| crystal | system | method | remark | result |
|---|---|---|---|---|
| a-In-Zn-O (cation ratio In:Zn = 2:1) | Zn atom (neighbours O at 1.90, 1.94, 1.95 and 2.07 Å; nearest metal In at 2.97 Å; 4.34 Å from the defect) at interstitial H (charge 0; as H on metal; nearest metals Zn at 1.7 Å, In at 2.1 Å, Zn at 3.0 Å, Zn at 3.3 Å and In at 3.4 Å) | HSE06 on r2SCAN geometries | a learned potential made the glass; the structure isn't a minimum in HSE06; the isotropic part lacks core polarization; this form is never the stable one in HSE06 | ⁶⁷Zn isotropic hyperfine parameter A_iso 0.6 MHz; principal value of A(⁶⁷Zn) with the smallest magnitude -1.4 MHz; ⁶⁷Zn hyperfine coupling Ayy (intermediate-magnitude principal value) -2.4 MHz; ⁶⁷Zn hyperfine tensor eigenvalue of greatest magnitude 5.5 MHz |
| a-In–Ga–Zn–O with cation ratio In:Ga:Zn = 4:1:1 | In atom (neighbours O at 2.07, 2.13, 2.15, 2.16, 2.24 and 2.37 Å; nearest metal Zn at 2.94 Å; 2.81 Å from the defect) at interstitial H (charge +1; as a hydroxyl; nearest metals In at 2.5 Å, In at 2.6 Å, In at 2.8 Å, Ga at 3.1 Å and In at 3.1 Å) | HSE06 on r2SCAN geometries | such values missed their lab check, which had only other elements; a learned potential made the glass | quadrupole coupling constant C_Q of ¹¹⁵In 242 MHz; EFG asymmetry parameter η 0.76 |